Calculated properties

HSE06 on r²SCAN geometries run on a-InGaZnO₄ model prepared by cooling at 270 K/ps, O atom (bonded to 1 In, 1 Ga and 1 Zn; 3.34 Å from the defect) at interstitial H (charge +1; as a hydroxyl; nearest metals In at 2.4 Å, In at 2.6 Å, Zn at 2.8 Å, Zn at 2.8 Å and Ga at 2.8 Å) (remark: such values missed their lab check; a learned potential made the glass) finished: ¹⁷O C_Q = 5.66 MHz
RPBE-D3//r²SCAN+rVV10 run on C₂H₄ on trimethylsilylated α-cristobalite SiO₂(101) (2.4 OSiMe3 and 2.4 OH per nm²), coverage 0.61 per nm², intact (remark: not checked against measurements; one of several forms of this termination) finished: adsorption energy (negative if bound) = -0.32 eV
r²SCAN ΔSCF on r²SCAN+rVV10 geometries run on O(2×2)/Ru(0001) surface with hcp-site O at 1/4 ML coverage, surface Ru atom (bonded to 9 Ru, and to O of the adsorbate; 1.2 Å below the adsorbate-free surface's top heavy atom) beside intact adsorbed H2O, coverage 0.99 per nm² finished: Ru 3d5/2 core-level binding energy (CLBE, Fermi-level reference, aligned to one measured peak) = 279.70 eV, XPS chemical shift of Ru 3d5/2 from the substrate component = -0.30 eV, initial-state contribution to the Ru 3d5/2 core-level shift relative to the substrate peak = -0.27 eV, final-state (screening) contribution to the Ru 3d5/2 binding energy shift from the substrate line = -0.03 eV